DFT results

Formula & Symmetry & Functional & Result \\
\hline
TlMnTeO6 & #149 & r2SCAN & Mn–O nearest-neighbor distance 1.90 Å; Te–O nearest-neighbor distance 1.94 Å; Tl–O nearest-neighbor distance 2.47 Å \\
Rb2BeBr4 & #11 & HSE06 & calculated energy band gap 5.72 eV \\